{"formula": "Ge₂Si", "sg": "I4̄m2, no. 119", "case": "neutral point defect V_Ge (next to 4 Si), in the silicon-rich limit, using a cell of 30 atoms", "xc": "PET-OMAD-S (machine-learned potential)", "formation energy E_f [eV]": 3.10}
{"formula": "ZrSSe", "sg": "P3m1, no. 156", "case": "neutral point defect S_Se (site 2 of 3), 36 atoms per supercell, pure elements as reference", "xc": "MACE-MPA-0 (machine-learned potential)", "remark": "doubtful: it includes the strain energy of another functional's geometry", "formation energy E_f [eV]": -0.29}
{"formula": "B27 titanium monosilicide", "case": "neutral point defect Bᵢ, in the silicon-rich limit, using a cell of 32 atoms", "xc": "r²SCAN", "formation energy E_f [eV]": 1.44}
{"formula": "In2Si2O7", "sg": "C2/m", "case": "neutral O vacancy (site 1 of 3), 33-atom cell, from the pure elements", "xc": "PBEsol", "remark": "doubtful", "formation energy E_f [eV]": 4.86}
{"formula": "niobium disilicide", "sg": "P3₂12, no. 153", "case": "neutral point defect Nᵢ, in the niobium-rich limit, using a cell of 27 atoms", "xc": "PBE", "formation energy E_f [eV]": 1.65}
{"formula": "InGaAl2O6", "sg": "R3", "case": "neutral In-on-Ga antisite, 40-atom cell, from the pure elements", "xc": "PET-OMat-S (machine-learned potential)", "formation energy E_f [eV]": 0.98}
{"formula": "AuCuSn₂", "sg": "P6̄m2, no. 187", "case": "neutral point defect V_Sn (next to 6 Au), 32 atoms per supercell, pure elements as reference", "xc": "MACE-MPA-0 (machine-learned potential)", "formation energy E_f [eV]": 1.03}
{"formula": "GaNbC₂", "sg": "P6₃mc, no. 186", "case": "neutral point defect Ga_Nb, 32 atoms per supercell, pure elements as reference", "xc": "SevenNet-l3i5 (machine-learned potential)", "formation energy E_f [eV]": 1.79}
{"formula": "MgSnO₂", "sg": "Pm, no. 6", "case": "neutral point defect V_O (site 4 of 6), 24 atoms per supercell, pure elements as reference", "xc": "LDA", "remark": "doubtful: it includes the strain energy of another functional's geometry", "formation energy E_f [eV]": 6.52}
{"formula": "SnGe4SiN8", "sg": "Pm", "case": "neutral H interstitial, 28-atom cell, from the pure elements", "xc": "PBE", "formation energy E_f [eV]": 0.98}
{"formula": "Ga₂BiSe₄", "sg": "P4/nnc, no. 126", "case": "neutral point defect V_Ga (site 1 of 2), 28 atoms per supercell, pure elements as reference", "xc": "PET-OMat-S (machine-learned potential)", "formation energy E_f [eV]": 4.17}
{"formula": "HfZrTiGeO8", "sg": "I-4", "case": "neutral O interstitial, 24-atom cell, from the pure elements", "xc": "r²SCAN", "remark": "doubtful: it includes the strain energy of another functional's geometry", "formation energy E_f [eV]": 2.37}
{"formula": "TaNbO₅", "sg": "Pm, no. 6", "case": "neutral point defect V_Nb, 28 atoms per supercell, pure elements as reference", "xc": "optB88-vdW", "remark": "doubtful: it includes the strain energy of another functional's geometry", "formation energy E_f [eV]": 15.13}
{"formula": "GaAlNAs", "sg": "R3m, no. 160", "case": "neutral point defect As_N, 28 atoms per supercell, pure elements as reference", "xc": "MACE-MPA-0 (machine-learned potential)", "formation energy E_f [eV]": 0.50}
{"formula": "Ba₆SiGeO₁₀", "sg": "I4̄2m, no. 121", "case": "neutral point defect V_O (next to 1 Si), 36 atoms per supercell, pure elements as reference", "xc": "RPBE", "remark": "doubtful: it includes the strain energy of another functional's geometry", "formation energy E_f [eV]": 5.43}
{"formula": "Mo2SSe3", "sg": "P3m1", "case": "neutral Se-on-S antisite, 24-atom cell, from the pure elements", "xc": "PBE+D3(BJ)", "formation energy E_f [eV]": 0.46}
{"formula": "t-tellurium", "case": "neutral point defect V_Te, 27 atoms per supercell, pure elements as reference", "measured": "Te (P3121): vacancy formation energy = 0.8 eV (single crystal, approximate, from quenched-in acceptor concentration attributed to vacancies, quenching)", "xc": "PET-OMAD-S+D3(BJ) (machine-learned potential)", "remark": "doubtful", "formation energy E_f [eV]": 1.10}
{"formula": "PbCdTe₂", "sg": "R3̄m, no. 166", "case": "neutral point defect Pb_Te, 28 atoms per supercell, pure elements as reference", "xc": "PET-OMat-S (machine-learned potential)", "formation energy E_f [eV]": 1.55}
{"formula": "ScAl₃O₆", "sg": "P3̄m1, no. 164", "case": "neutral point defect V_Sc, 40 atoms per supercell, pure elements as reference", "xc": "PET-OMat-S+D3(BJ) (machine-learned potential)", "formation energy E_f [eV]": 13.38}
{"formula": "trigermanium tetranitride", "sg": "P31c, no. 159", "case": "neutral point defect V_N (site 4 of 4), in the nitrogen-rich limit, using a cell of 28 atoms", "xc": "r²SCAN", "remark": "doubtful: it includes the strain energy of another functional's geometry", "formation energy E_f [eV]": 3.30}
{"formula": "CdSn₅S₆", "sg": "Pm, no. 6", "case": "neutral point defect Cd_Sn (site 3 of 5), 24 atoms per supercell, pure elements as reference", "xc": "rVV10", "formation energy E_f [eV]": 0.45}
{"formula": "SnSiGe₂", "sg": "P3m1, no. 156", "case": "neutral point defect V_Ge (next to 3 Ge and 1 Sn), 36 atoms per supercell, pure elements as reference", "xc": "PBEsol", "formation energy E_f [eV]": 2.09}
{"formula": "CdSnSb2", "sg": "R3m", "case": "neutral Sb vacancy (next to 1 Cd and 3 Sn), 28-atom cell, from the pure elements", "xc": "PBEsol", "formation energy E_f [eV]": 1.31}
{"formula": "hafnium titanate", "sg": "I4̄m2, no. 119", "case": "neutral point defect Hf_Ti, 30 atoms per supercell, pure elements as reference", "xc": "PET-OMat-S (machine-learned potential)", "formation energy E_f [eV]": -1.56}